First-principles data

Calculations on Ba2PbMoO6 (I4/m, no. 87) with r2SCAN yield a V/N of 16.0 Å³ per atom.